Calculated properties

According to DD-PBE0, H interstitial in amorphous In-Zn-O (In:Zn = 1:2) (156-atom sample no. 7, Fermi level at the conduction band minimum, against ½H2) (remark: a learned potential made the glass; the activation energy is too high, to judge by measurements; corrected for the glass's own relaxation) has an E_f + Em (lowest formation energy, long-range migration barrier), q = +1 of 0.05 eV.
According to r2SCAN+rVV10, a bilayer of GaSe-type Ga2SSe (S-Ga-Ga-Se from the bottom) on GaS in AbbA BccB stacking (sites lettered from the bottom, anions in capitals, strained to a common lattice) (remark: not checked against measurements) has an interlayer distance between facing atomic planes of 3.177 Å, an out-of-plane potential difference (top minus bottom, in vacuum) of 207.9 mV, an interlayer shear mode frequency in the rigid-layer approximation of 15.6 cm^-1, an interlayer breathing mode frequency in the rigid-layer approximation of 28.4 cm^-1 and a net number of electrons transferred per unit area from the lower layer to the upper layer of 0.49 ×10¹² cm⁻².
At the HSE06 level, silicon on the sulfur site (Si_S) in ordered ZnSe0.25S0.75 [P-43m] (an ordered alloy, with the pure elements as reservoirs) (remark: not checked against measurements) shows a formation energy ΔEf with the Fermi level at the center of the bandgap of 4.77 eV, a stable charge state q at midgap EF of 0.00 e, a charge-state +4 formation energy (EF at the VB maximum) of 2.01 eV, a charge-state +2 formation energy (EF at the VB maximum) of 3.20 eV, a charge-state 0 formation energy (EF at the VB maximum) of 4.77 eV and a charge-state -1 formation energy (EF at the VB maximum) of 6.52 eV.
At the PBE0-D3(BJ)/SMD//B3LYP-D4 level, the aqueous cleavage of the Ge-F bond of Ge(OH)3-F by H3PO4 (3 further explicit waters, etchant at 1 mol/L, associative path) (remark: this method missed its lab check) shows a ΔG(separated reactants → intermediate adduct) at 25 °C of -9.1 kJ/mol.
At the PBEsol ΔSCF on r2SCAN+rVV10 geometries level, an O atom (in H3OSi; bonded to H and Si) of reacted SiH3(OH) (split into H3OSi (on Cu) and H (on Cu)) on bare Cu(111) surface (coverage 1.14 per nm²) (remark: not checked against measurements; other products may be lower) shows an O 1s CLS with the bare substrate's work function added, vs. gaseous SiH3(OH) (O site bonded to H and Si) of -2.70 eV.
At the HSE06 level, a Si vacancy near the interface of HfO2 on Si(001) (4.6 Å into the Si from interface 2, the lower (001) face of Si against HfO2, at a site bonded to 4 Si) (remark: one site in one model; one charge is only metastable; this method missed its lab check; includes rebonding) shows a vertical transition level relative to the Si valence band maximum, q = +2 → +1 of 0.12 eV, a relaxation energy after the vertical transition from charge +2 to +1 of 0.26 eV, a vertical transition level relative to the Si valence band maximum, q = +1 → +2 of -0.33 eV, a relaxation energy after the vertical transition from charge +1 to +2 of 0.19 eV and a ΔQ (+2/+1) of 2.9 amu^½ Å.
At the B2GP-PLYP-D3(BJ)//ωB97X-D3(BJ) level, gaseous Se(tBu)2 (name: bis(tert-butyl)selenium) (remark: not checked against measurements) shows an adiabatic IE of 7.64 eV.
At the rev-vdW-DF2//r2SCAN+rVV10 level, a neutral O atom on As's site in clean GaAs(111)A-(2×2) surface (1.66 nm² cell) (remark: r2SCAN+rVV10 missed its lab check; includes a rearrangement of the surface) shows a ΔE_seg from atomic layer 6 to a threefold site of atomic layer 2 (top layer = 1), negative if favourable of -0.91 eV and an E_seg, 6th → 4th layer (negative if favorable) of 0.01 eV.
According to RPBE on r2SCAN geometries, aluminum on the tantalum site (Al_Ta) in Ta4N3 [I4/mmm] (vacancy-ordered rock-salt structure, the lowest of the inequivalent sites) (remark: not checked against measurements) has an Al impurity formation energy, referenced to bulk Al and bulk Ta of 0.78 eV.
At the ωB97M-V//ωB97X-D3(BJ) level, the gas-phase reaction of RuCl4 with (CH3)2NNH2 to form Ru(CH3N(CH3)NH)Cl3 by proton transfer and HCl elimination shows an Eckart-barrier tunneling enhancement factor at the highest saddle point at 100 °C of 1, an Eckart-barrier tunneling enhancement factor at the highest saddle point at 200 °C of 1, an Eckart-barrier tunneling enhancement factor at the highest saddle point at 300 °C of 1 and an Eckart-barrier tunneling enhancement factor at the highest saddle point at 400 °C of 1.
According to harmonic transition-state theory on optB88-vdW//rev-vdW-DF2, PtO(CH2CHCH2)* dissociation into PtO* and CH2CHCH2* on Pt(111) (remark: the same calculation in rev-vdW-DF2 missed its lab check on barriers; DFT didn't follow the whole path) has a log10(kf/s⁻¹) at 200 °C of 7.7, a log10(kf/s⁻¹) at 300 °C of 8.6, a log10(kf/s⁻¹) at 400 °C of 9.2 and a log10 of the reverse rate coefficient in s⁻¹ per surface site at 300 °C, for unit coverages of the reacting species of 6.7.
At the transition-state theory on r2SCAN+rVV10 level, the reaction NH3(g) + CH3* → NH2* + CH4(g) (exchange with a surface group; the molecule's H atom bonds to the surface group's C atom, and the rest of the molecule stays on the surface) at a surface Ga atom on otherwise clean GaN(10-10), strained by +1.5% in its plane (a neighbouring N bears H, 1.35 nm² cell) (remark: not checked against measurements) shows a log₁₀ of the rate of crossing the barrier from the gas, per free site, in s⁻¹, at p = 1 Torr and T = 700 °C of 2.2, a log₁₀ of the rate of crossing the barrier from the gas, per free site, in s⁻¹, at p = 1 Torr and T = 900 °C of 2.2, a log₁₀ of the rate of crossing the barrier from the gas, per free site, in s⁻¹, at p = 1 Torr and T = 1100 °C of 2.2, a log10(k/s⁻¹) from the adsorbed state at 700 °C of 5.5, a log10(k/s⁻¹) from the adsorbed state at 900 °C of 6.8 and a log10(k/s⁻¹) from the adsorbed state at 1100 °C of 7.7.
At the HSE06 (relaxed in HSE06) level, interstitial Cl in amorphous InGaZnO4 of low density (5.53 g/cm³) (at a site where it rests at charge -1 as a chloride ion, with Cl bonded to Zn at 2.23 Å, Zn at 2.44 Å, Fermi level at the conduction band minimum, against ½Cl2) (remark: a learned potential made the glass; not checked against measurements; one site in one model) shows a formation energy in charge state -1 of -1.45 eV.
According to HISS, vanadium on the zirconium site in monoclinic zirconium(IV) oxide [P21/c] (net spin 1 μB at charge 0 and 2 μB at charge -1) (remark: the carrier changes its orbital on the way; such barriers missed their lab check, and real ones can be far lower) has a Marcus barrier for electron capture in charge state 0 of 0.77 eV.
According to PBEsol, a single W adatom at a B step (with a triangular microfacet) of Ru(0001) (remark: the same calculation in r2SCAN+rVV10 missed its lab check on barriers; the adatom is metastable, as it's lower once it enters or rearranges the surface) has a diffusion barrier for hops on the terrace above the step of 0.621 eV, a hopping activation energy along the base of the step of 0.870 eV, a downhill hopping barrier across the step, from the upper edge of 1.218 eV, an ES barrier for descent by hopping, E_saddle(step) − E_saddle(terrace) of 0.793 eV, a descent saddle-point energy for the exchange mechanism, relative to the upper-edge adsorption site of 0.522 eV and a Schwoebel barrier for exchange at the step edge (descent saddle less terrace saddle) of 0.097 eV.
At the HSE06 on r2SCAN geometries level, an O atom (bonded to 3 Ga; 2.59 Å from the defect) at an O vacancy holding one H (charge +1; as H on metal; the missing O was bonded to 3 Ga; nearest metals Ga at 1.8 Å, Ga at 2.2 Å, Ga at 2.3 Å, Ga at 3.1 Å and Ga at 3.6 Å) in Ga2O3 in the amorphous state (remark: such values missed their lab check; a learned potential made the glass) shows a C_Q(¹⁷O) of 6.49 MHz.